Li2CuSiS4 (space group Pmn2_1) by r2SCAN -> distance between the nearest silicon and sulfur atoms 2.11 Å, distance between the nearest copper and sulfur atoms 2.24 Å, distance between the nearest lithium and sulfur atoms 2.36 Å
HfTi4S8 (space group R-3m) by r2SCAN -> distance between the nearest titanium and sulfur atoms 2.42 Å, distance between the nearest hafnium and sulfur atoms 2.51 Å
Zr3NbAl2C2 (space group P3m1) by r2SCAN -> distance between the nearest niobium and carbon atoms 2.22 Å, distance between the nearest zirconium and carbon atoms 2.27 Å, distance between the nearest niobium and aluminum atoms 2.90 Å, distance between the nearest zirconium and aluminum atoms 3.03 Å
Tl3Ce3PuS8 (space group R-3m) by r²SCAN+rVV10 -> distance between the nearest plutonium and sulfur atoms 2.77 Å, distance between the nearest cerium and sulfur atoms 2.82 Å, distance between the nearest thallium and sulfur atoms 3.23 Å
YVS3 (space group Pnma) by r2SCAN -> distance between the nearest vanadium and sulfur atoms 2.42 Å, distance between the nearest yttrium and sulfur atoms 2.72 Å
Ni2Au2Zn3 (space group C2/m) by r2SCAN -> minimum Zn–Zn interatomic distance 2.45 Å, minimum Ni–Ni interatomic distance 2.53 Å, distance between the nearest nickel and zinc atoms 2.58 Å, distance between the nearest gold and zinc atoms 2.63 Å
La2Rh2H5 (space group Imma) by r2SCAN -> distance between the nearest rhodium and hydrogen atoms 1.85 Å, distance between the nearest lanthanum and hydrogen atoms 2.62 Å
Ti8GaSi2 (space group C2/m) by r2SCAN -> distance between the nearest titanium and silicon atoms 2.58 Å, minimum Ti–Ti interatomic distance 2.65 Å, distance between the nearest titanium and gallium atoms 2.69 Å